Computed values

vdW-DF-cx run on Ga1 Hf4 Mo1 in P4/mcc (remark: doubtful: it includes the strain energy of another functional's geometry) finished: E_f = -0.16 eV atom⁻¹
GGA-PBEsol run on P1 S4 Sb3 Tl4 in Cm finished: E_f = -0.13 eV atom⁻¹
vdW-DF-cx run on Bi1 Ni1 Zr1 in Cmcm (remark: doubtful: it includes the strain energy of another functional's geometry) finished: E_f = -0.40 eV atom⁻¹
r2SCAN meta-GGA run on AgAlS2 (silver aluminium sulfide) in R3m finished: E_f = -0.83 eV atom⁻¹